Calculated properties

Task: estimate the GGA-PBE result for Ni substituting for Ag in LiAgF2 (space group P3m1) (1 in 9) (remark: doubtful: the moment doesn't fit the electron count, so bands are partly filled on this k-mesh).
Answer: net spin magnetization integrated over the cell 1.518 Bohr magnetons and highest spin magnetic moment among all atomic sites 1.385 Bohr magnetons

Q: What does GGA-PBE give for a neutral N monovacancy (next to 2 Al and 2 Sc) in ordered Sc0.25Al0.75N (space group Pmm2) (simulation box of 32 atoms)?
A: The net spin magnetization integrated over the cell is 0.999 Bohr magnetons and the highest spin magnetic moment among all atomic sites is 0.148 Bohr magnetons.

Q: What does PBE+D3(BJ) give for Si on the Sb site (3-fold site) in Sb2SSeI2 (space group Pmn21) (1 out of 8)?
A: The net spin magnetization integrated over the cell is 1 Bohr magnetons and the highest spin magnetic moment among all atomic sites is 0.222 Bohr magnetons.

Q: What does DFT-LDA give for In on the Si site in SiC (carborundum) (space group I-4m2) ((001)-oriented, in-plane biaxial strain of -1.2%, 1 of 16 sites doped) (remark: doubtful)?
A: The net spin magnetization integrated over the cell is 0.250 Bohr magnetons and the highest spin magnetic moment among all atomic sites is 0.011 Bohr magnetons.

Task: estimate the GGA-PBEsol result for a neutral La-on-Ni antisite defect in La2NiZnO6 (space group R-3) (simulation box of 40 atoms).
Answer: net spin magnetization integrated over the cell 0.998 Bohr magnetons and highest spin magnetic moment among all atomic sites 0.073 Bohr magnetons

Q: What does r²SCAN give for a neutral Si-on-Cr antisite defect in LiCrSi2O6 (space group C2/c) (simulation box of 40 atoms)?
A: The net spin magnetization integrated over the cell is 10 Bohr magnetons and the highest spin magnetic moment among all atomic sites is 3.063 Bohr magnetons.

Q: What does GGA-PBEsol give for vanadium on the Ti site in LuScTi2O7 (space group C2) (with 25% vanadium)?
A: The net spin magnetization integrated over the cell is 1 Bohr magnetons and the highest spin magnetic moment among all atomic sites is 0.837 Bohr magnetons.

Q: What does r2SCAN+rVV10 give for Hg substituting for Ga in InGaSe2 (space group P63mc) (under -1.5% of biaxial strain in the (0001) plane, 1 in 8) (remark: doubtful: the moment doesn't fit the electron count, so bands are partly filled on this k-mesh)?
A: The net spin magnetization integrated over the cell is 0.556 Bohr magnetons and the highest spin magnetic moment among all atomic sites is 0.032 Bohr magnetons.